DFT results

r2SCAN+rVV10 with HSE06 band edges predicts that P-3m1 CaI2(0001) on I-42d CuBS2(101) has a valence band offset ΔEv (positive if lower in CuBS₂) of -1.74 eV and a conduction band offset ΔEc (positive if lower in CuBS₂) of -0.200 eV.